Relaxed structures from a DFT study of interstitial Li at the P core of the 90° Shockley partial in InP (F-43m)

They can include metastable forms and reference structures, such as a clean host or a free molecule. Learned potentials proposed many of the starting structures, and made any amorphous part.

The defect in the dipole's cell (In288LiP288, net moment 1 μB), relaxed in r2SCAN:
577
Lattice="20.4103 -20.5032 0.021 22.9027 20.5032 -0.0398 0 0 16.707" pbc="T T T"
P 11.415 -10.669 0.017
In 21.086 -9.828 0.004
P 21.127 -7.27 0.008
P 28.303 -7.261 0.009
In 8.951 -6.364 0.013
In 23.535 -6.41 0.008
In 30.703 -6.427 0.026
P 23.664 -3.852 0.01
P 30.782 -3.862 0.026
P 37.704 -3.936 -0.009
P 8.851 -3.81 0.012
In 18.923 -2.99 0.003
In 26.064 -2.983 0.01
P 19.348 -0.456 -0.002
P 26.455 -0.445 -0.007
In 8.183 0.408 0.033
P 36.867 2.932 -0.019
P 22.068 2.986 -0.002
In 17.375 3.897 0.001
In 24.483 3.862 0.001
P 17.441 6.44 0.007
P 24.596 6.418 -0.001
P 31.877 6.371 0.035
In 19.831 7.279 -0.001
In 27.012 7.272 0.007
In 34.308 7.253 -0.013
P 12.646 9.793 -0.013
P 19.843 9.83 0.001
P 27.052 9.83 -0.007
In 15.041 10.624 0.03
In 22.236 10.693 -0.011
In 29.47 10.689 0.003
P 22.185 13.249 -0.022
P 29.44 13.25 -0.02
In 17.394 14.02 -0.009
In 24.588 14.105 -0.027
P 3.535 -0.44 0.061
P 15.008 13.172 0.08
In 14.538 0.594 0.199
In 31.87 3.806 0.156
In 33.187 -3.087 0.259
P 33.929 -0.61 0.851
In 12.049 0.598 1.466
P 35.994 -0.632 1.722
P 12.75 -3.719 1.929
In 12.671 -6.296 2.029
P 29.999 -0.494 2.029
In 40.871 0.45 2.035
P 11.422 3.041 2.016
In 6.753 3.898 2.031
In 9.063 7.283 2.032
P 20.847 16.637 2.048
In 23.232 17.509 2.042
P 22.857 20.056 2.042
P 17.622 -17.507 2.076
In 20.034 -16.647 2.087
P 19.911 -14.094 2.089
P 27.081 -14.058 2.068
In 15.03 -13.265 2.093
In 22.319 -13.241 2.09
P 15.033 -10.688 2.09
P 22.284 -10.685 2.09
P 29.447 -10.678 2.081
In 31.858 -9.899 2.09
In 10.214 -9.761 2.111
In 17.462 -9.826 2.095
In 24.684 -9.822 2.093
P 31.844 -7.361 2.095
P 17.511 -7.26 2.102
P 24.718 -7.267 2.093
P 10.23 -7.176 2.099
In 19.937 -6.409 2.099
In 27.119 -6.423 2.094
P 27.219 -3.866 2.089
P 5.224 -3.814 2.1
P 20.082 -3.85 2.108
In 36.514 -3.143 2.085
In 22.503 -2.975 2.099
In 29.616 -3.039 2.107
In 7.647 -2.911 2.138
In 15.276 -2.929 2.062
P 15.897 -0.443 2.121
P 22.871 -0.43 2.099
In 4.785 0.433 2.127
In 18.269 0.422 2.115
In 25.286 0.453 2.073
P 4.39 2.978 2.067
P 18.505 2.978 2.089
P 25.697 2.993 2.082
In 35.547 3.724 2.071
In 20.897 3.85 2.094
In 28.152 3.826 2.097
In 13.785 3.941 2.051
P 35.505 6.319 2.062
P 21.004 6.407 2.089
P 28.239 6.392 2.084
P 13.838 6.475 2.085
In 30.67 7.247 2.134
In 16.244 7.259 2.096
In 23.402 7.28 2.089
P 16.246 9.804 2.113
P 23.437 9.838 2.081
P 30.704 9.825 2.091
In 18.636 10.657 2.092
In 25.845 10.7 2.081
P 18.59 13.208 2.087
P 25.813 13.26 2.066
In 20.974 14.082 2.07
In 28.228 14.13 2.071
In 34.226 -6.541 2.212
P 7.238 -0.374 2.252
P 33.038 2.873 2.252
P 34.166 -4.002 2.384
In 32.323 0.399 2.599
P 12.314 -0.418 3.856
P 39.578 -0.439 4.04
In 37.1 0.425 3.958
In 11.643 -2.882 4.089
In 1.144 0.435 4.147
In 28.816 0.415 4.076
P 14.92 2.972 4.125
P 36.855 2.969 4.133
P 7.872 3.107 4.142
In 39.293 3.841 4.12
In 10.263 3.941 4.114
P 10.254 6.483 4.123
P 24.444 16.647 4.135
In 19.644 17.524 4.119
P 21.227 -17.518 4.173
In 23.628 -16.659 4.18
P 16.277 -14.104 4.174
P 23.505 -14.106 4.179
In 25.901 -13.251 4.174
In 18.699 -13.246 4.176
P 11.419 -10.678 4.19
P 18.676 -10.687 4.177
P 25.852 -10.699 4.179
In 28.25 -9.873 4.175
In 13.833 -9.766 4.17
In 21.091 -9.831 4.179
P 21.138 -7.273 4.18
P 28.247 -7.332 4.183
P 13.858 -7.183 4.151
In 30.66 -6.598 4.191
In 16.308 -6.366 4.186
In 23.543 -6.405 4.179
In 9.03 -6.233 4.19
P 30.636 -4.075 4.175
P 37.711 -3.908 4.183
P 16.423 -3.804 4.196
P 23.681 -3.849 4.18
P 9.065 -3.629 4.197
In 3.943 -2.988 4.179
In 18.888 -2.969 4.192
In 26.085 -2.989 4.176
P 3.545 -0.446 4.172
P 26.426 -0.44 4.163
In 14.71 0.4 4.198
In 21.747 0.439 4.217
P 29.355 2.94 4.195
P 22.083 2.988 4.18
In 17.31 3.826 4.17
In 24.499 3.864 4.174
P 17.408 6.384 4.182
P 24.612 6.425 4.173
P 31.878 6.35 4.235
In 19.802 7.245 4.177
In 34.308 7.24 4.158
In 12.651 7.288 4.172
In 27.031 7.282 4.172
P 12.64 9.828 4.177
P 19.83 9.8 4.175
P 27.08 9.85 4.164
In 15.05 10.61 4.207
In 22.223 10.674 4.17
In 29.5 10.739 4.171
P 22.179 13.231 4.158
P 29.509 13.318 4.154
In 17.396 14.04 4.178
In 24.579 14.092 4.153
P 19.328 -0.435 4.256
In 31.847 3.77 4.328
P 15.03 13.149 4.252
In 8.359 0.59 4.381
In 32.926 -3.13 4.463
P 32.248 -0.638 5.095
In 10.842 0.591 5.655
P 30.187 -0.632 5.973
P 36.147 -0.504 6.098
In 40.828 0.432 6.133
P 17.604 -17.518 6.25
P 11.428 3.039 6.179
In 13.818 3.858 6.227
P 13.831 6.415 6.244
P 35.559 6.406 6.244
In 9.064 7.277 6.225
P 25.805 13.24 6.24
In 20.975 14.091 6.24
In 28.217 14.109 6.235
P 20.842 16.651 6.21
In 23.229 17.523 6.218
P 22.857 20.073 6.186
In 20.022 -16.66 6.26
P 19.903 -14.103 6.267
P 27.08 -14.065 6.277
In 15.075 -13.219 6.262
In 22.312 -13.249 6.268
P 15.054 -10.653 6.253
P 22.278 -10.691 6.27
P 29.448 -10.679 6.267
In 31.853 -9.879 6.293
In 10.216 -9.761 6.276
In 17.481 -9.812 6.264
In 24.677 -9.828 6.264
P 17.53 -7.254 6.259
P 24.708 -7.274 6.271
P 31.845 -7.339 6.304
P 10.23 -7.177 6.275
In 19.954 -6.404 6.268
In 27.111 -6.448 6.274
In 12.67 -6.297 6.263
P 27.193 -3.894 6.274
P 5.203 -3.843 6.258
P 20.104 -3.849 6.265
P 12.738 -3.715 6.271
In 29.589 -3.127 6.25
In 36.513 -3.054 6.252
In 22.527 -2.977 6.273
In 7.614 -2.919 6.262
In 15.243 -2.912 6.307
P 6.992 -0.432 6.314
P 22.943 -0.438 6.282
In 4.626 0.427 6.295
In 18.1 0.433 6.328
In 25.35 0.457 6.279
P 4.379 2.984 6.256
P 18.483 2.976 6.265
P 25.689 3.003 6.269
In 20.888 3.841 6.264
In 35.642 3.846 6.261
In 6.753 3.889 6.258
In 28.128 3.853 6.257
P 20.999 6.401 6.265
P 28.233 6.414 6.266
In 16.228 7.239 6.27
In 23.4 7.269 6.261
In 30.661 7.273 6.296
P 16.244 9.786 6.29
P 23.434 9.827 6.257
P 30.7 9.844 6.264
In 18.634 10.643 6.262
In 25.845 10.68 6.253
P 18.598 13.194 6.254
In 34.238 -6.538 6.354
P 15.643 -0.375 6.426
P 33.225 2.937 6.408
P 34.198 -3.994 6.451
In 33.864 0.455 6.759
P 10.571 -0.434 8.03
In 37.373 0.401 8.14
In 29.136 0.422 8.233
In 25.893 -13.199 8.349
In 13.846 -9.795 8.349
P 13.895 -7.227 8.327
P 37.708 -3.938 8.323
In 11.268 -2.901 8.261
P 39.758 -0.456 8.264
P 26.645 -0.433 8.284
In 1.112 0.428 8.349
In 21.763 0.439 8.35
P 36.886 2.935 8.324
P 7.929 2.983 8.324
P 29.401 2.97 8.319
P 14.998 3.108 8.34
In 10.289 3.896 8.278
In 39.298 3.855 8.311
P 10.251 6.443 8.306
In 12.652 7.251 8.332
In 34.31 7.26 8.334
P 12.644 9.794 8.348
P 27.055 9.822 8.349
In 22.235 10.695 8.344
P 22.185 13.251 8.332
P 29.439 13.252 8.333
In 17.396 14.017 8.337
In 24.589 14.105 8.327
P 24.458 16.661 8.307
In 19.649 17.491 8.305
P 21.215 -17.52 8.353
In 23.613 -16.656 8.36
P 16.283 -14.089 8.354
P 23.509 -14.097 8.358
In 18.704 -13.235 8.357
P 11.419 -10.662 8.369
P 18.677 -10.675 8.357
P 25.872 -10.65 8.354
In 21.093 -9.821 8.358
In 28.276 -9.816 8.352
P 21.139 -7.261 8.361
P 28.304 -7.262 8.364
In 8.951 -6.363 8.366
In 16.336 -6.393 8.352
In 23.549 -6.398 8.362
In 30.706 -6.432 8.383
P 30.785 -3.866 8.373
P 8.85 -3.809 8.367
P 16.484 -3.841 8.35
P 23.7 -3.836 8.362
In 3.966 -2.976 8.354
In 18.929 -2.986 8.36
In 26.11 -2.963 8.363
P 19.359 -0.452 8.356
P 3.535 -0.439 8.416
In 8.182 0.408 8.388
P 22.076 2.988 8.356
In 31.874 3.788 8.436
In 17.373 3.901 8.356
In 24.493 3.864 8.356
P 17.439 6.444 8.362
P 24.6 6.419 8.355
P 31.886 6.367 8.376
In 19.829 7.283 8.353
In 27.02 7.26 8.359
P 19.841 9.833 8.355
In 15.044 10.612 8.378
In 29.47 10.692 8.352
P 15.014 13.157 8.42
In 33.194 -3.101 8.605
In 14.533 0.597 8.556
P 33.965 -0.629 9.165
In 12.046 0.599 9.822
P 36.019 -0.644 10.053
P 12.751 -3.716 10.282
P 17.62 -17.508 10.434
In 20.033 -16.647 10.443
P 19.912 -14.093 10.444
P 27.08 -14.057 10.423
In 15.039 -13.259 10.443
In 22.32 -13.238 10.445
P 15.04 -10.681 10.443
P 22.287 -10.681 10.444
P 29.445 -10.675 10.438
In 17.468 -9.82 10.448
In 24.687 -9.816 10.447
P 24.726 -7.261 10.448
In 27.126 -6.412 10.45
In 12.673 -6.293 10.382
P 27.246 -3.853 10.448
In 36.534 -3.155 10.425
In 22.528 -2.968 10.447
In 15.277 -2.927 10.415
P 30.091 -0.484 10.393
P 22.95 -0.427 10.428
In 25.396 0.438 10.371
In 40.856 0.447 10.378
P 4.389 2.979 10.422
P 11.42 3.042 10.37
P 18.505 2.982 10.442
P 25.718 2.989 10.435
In 35.559 3.735 10.404
In 28.172 3.812 10.432
In 6.753 3.899 10.385
In 13.783 3.943 10.405
In 20.896 3.855 10.445
P 35.516 6.329 10.408
P 21.003 6.411 10.443
P 28.25 6.382 10.444
P 13.838 6.476 10.44
In 9.062 7.285 10.388
In 23.401 7.282 10.442
P 23.436 9.84 10.435
P 30.705 9.832 10.44
In 18.634 10.659 10.445
In 25.846 10.7 10.432
P 18.587 13.211 10.439
P 25.812 13.26 10.42
In 20.971 14.085 10.423
In 28.228 14.13 10.425
P 20.842 16.64 10.399
In 23.228 17.51 10.394
P 22.847 20.057 10.392
In 31.853 -9.89 10.45
In 10.217 -9.756 10.461
P 31.838 -7.351 10.462
P 17.52 -7.255 10.455
P 10.232 -7.172 10.452
In 19.947 -6.403 10.451
P 5.223 -3.814 10.455
P 20.102 -3.843 10.459
In 29.649 -3.025 10.47
In 7.645 -2.911 10.492
P 15.897 -0.44 10.473
In 4.784 0.433 10.482
In 18.268 0.426 10.467
P 33.061 2.887 10.549
In 16.243 7.261 10.451
In 30.674 7.257 10.46
P 16.244 9.806 10.468
In 34.234 -6.571 10.553
P 7.237 -0.374 10.606
P 34.2 -4.042 10.699
In 32.458 0.394 10.947
P 12.313 -0.418 12.21
In 37.087 0.413 12.306
In 11.642 -2.882 12.442
P 39.572 -0.439 12.391
P 21.226 -17.518 12.529
In 23.627 -16.657 12.535
P 16.273 -14.108 12.527
P 23.507 -14.103 12.533
In 18.696 -13.248 12.531
In 25.902 -13.244 12.529
P 11.425 -10.668 12.543
P 18.676 -10.688 12.531
P 25.857 -10.691 12.533
In 28.254 -9.857 12.531
In 13.84 -9.761 12.522
In 21.092 -9.831 12.533
P 21.142 -7.272 12.534
P 28.255 -7.313 12.541
P 13.861 -7.179 12.504
In 16.312 -6.363 12.538
In 23.548 -6.402 12.535
In 9.03 -6.233 12.544
P 37.709 -3.908 12.54
P 16.428 -3.801 12.546
P 23.693 -3.846 12.533
In 3.939 -2.988 12.533
In 18.894 -2.967 12.537
In 26.101 -2.986 12.537
P 3.538 -0.446 12.525
P 26.457 -0.438 12.51
In 1.136 0.435 12.498
In 21.774 0.435 12.535
In 28.874 0.357 12.469
P 14.92 2.973 12.477
P 22.085 2.986 12.526
P 36.838 2.959 12.481
P 7.872 3.108 12.496
In 17.309 3.829 12.522
In 39.282 3.834 12.476
In 10.262 3.942 12.469
In 24.501 3.858 12.518
P 17.407 6.388 12.537
P 24.614 6.42 12.522
P 10.254 6.484 12.477
In 19.8 7.248 12.53
In 12.651 7.291 12.527
In 27.03 7.284 12.517
In 34.328 7.254 12.503
P 12.639 9.83 12.532
P 19.827 9.804 12.529
P 27.08 9.851 12.515
In 22.221 10.677 12.523
In 29.5 10.737 12.523
P 22.175 13.234 12.511
P 29.509 13.317 12.507
In 17.393 14.039 12.532
In 24.576 14.094 12.506
P 24.439 16.648 12.488
In 19.641 17.524 12.474
In 30.66 -6.544 12.554
P 30.678 -4.018 12.554
P 9.065 -3.629 12.55
P 19.348 -0.435 12.593
In 14.709 0.401 12.55
P 29.388 2.939 12.572
In 31.9 3.847 12.59
P 31.887 6.399 12.579
In 15.05 10.611 12.566
P 15.027 13.149 12.611
In 8.359 0.59 12.735
In 33.013 -3.11 12.762
P 32.421 -0.662 13.297
In 10.842 0.591 14.009
P 30.195 -0.546 14.475
P 36.215 -0.504 14.49
In 40.818 0.429 14.489
P 11.429 3.04 14.532
P 22.85 20.073 14.54
P 17.596 -17.52 14.606
In 20.016 -16.662 14.614
P 19.901 -14.104 14.621
P 27.081 -14.063 14.63
In 15.065 -13.233 14.616
In 22.312 -13.248 14.622
P 15.047 -10.665 14.606
P 22.28 -10.689 14.624
P 29.449 -10.675 14.619
In 31.852 -9.869 14.644
In 10.218 -9.762 14.631
In 17.475 -9.819 14.617
In 24.679 -9.821 14.618
P 17.525 -7.26 14.611
P 24.714 -7.266 14.627
P 10.23 -7.178 14.629
In 19.949 -6.408 14.619
In 27.117 -6.424 14.63
In 12.671 -6.298 14.616
P 20.097 -3.853 14.614
P 27.215 -3.868 14.641
P 5.203 -3.844 14.611
P 12.739 -3.715 14.623
In 36.519 -3.06 14.62
In 22.519 -2.982 14.618
In 29.61 -3.048 14.624
In 7.613 -2.919 14.615
P 22.924 -0.441 14.621
In 4.624 0.427 14.646
In 25.327 0.452 14.609
Li 30.726 1.886 14.617
P 4.38 2.984 14.609
P 18.482 2.974 14.614
P 25.681 2.998 14.618
In 20.887 3.838 14.61
In 35.629 3.822 14.613
In 6.754 3.89 14.611
In 13.819 3.858 14.581
In 28.103 3.877 14.618
P 13.833 6.414 14.596
P 20.999 6.398 14.615
P 28.228 6.427 14.619
P 35.543 6.386 14.598
In 16.228 7.242 14.627
In 9.065 7.281 14.578
In 23.4 7.267 14.609
P 23.433 9.826 14.608
P 30.701 9.844 14.619
In 18.633 10.646 14.618
In 25.843 10.683 14.603
P 18.594 13.197 14.612
P 25.803 13.242 14.591
In 20.971 14.093 14.596
In 28.217 14.107 14.589
P 20.836 16.652 14.568
In 23.224 17.523 14.573
P 31.845 -7.328 14.655
In 34.238 -6.525 14.715
In 15.245 -2.912 14.657
P 6.991 -0.432 14.667
In 18.109 0.43 14.668
In 30.658 7.273 14.657
P 16.242 9.791 14.651
P 34.198 -3.985 14.811
P 15.65 -0.376 14.774
P 33.165 2.909 14.772
In 33.902 0.395 15.074
P 10.572 -0.435 16.383
In 37.391 0.404 16.539
In 11.269 -2.902 16.614
P 39.771 -0.456 16.636
In 28.907 0.35 16.608
In 10.291 3.896 16.631
P 21.216 -17.521 16.704
In 23.613 -16.657 16.712
P 16.276 -14.093 16.709
P 23.509 -14.098 16.71
In 18.699 -13.24 16.711
In 25.893 -13.199 16.702
P 18.67 -10.68 16.711
P 25.872 -10.65 16.707
In 13.842 -9.8 16.702
In 28.276 -9.815 16.704
P 13.891 -7.232 16.68
In 16.332 -6.398 16.705
P 16.478 -3.845 16.702
In 3.966 -2.976 16.707
In 1.112 0.428 16.701
In 21.748 0.439 16.693
P 29.375 2.936 16.675
P 7.931 2.983 16.676
P 15 3.106 16.693
In 39.286 3.853 16.666
P 10.252 6.443 16.658
In 12.654 7.25 16.683
P 24.458 16.661 16.66
In 19.647 17.489 16.669
